DFT results

According to LC-ωPBE-D3(BJ)/SMD//B3LYP-D4, Si-O bond breaking (Al silicate cluster: Si(OH)3-OAl(OH)2(H2O), attacking species: H2O, assisting species: H3PO4, solvent: water) (3 further explicit waters, etchant at 1 mol/L, an alternative to the lowest path found, associative path) (remark: this method missed its lab check; the metal has fewer neighbors than in many solids, so may react far more easily than its film; the metal may hold too few waters; forms with a further bridge, which can be much lower, were left out) has a Gibbs energy of activation at 25 °C taken as the largest increase from the reactants or any preceding minimum of 77.6 kJ/mol.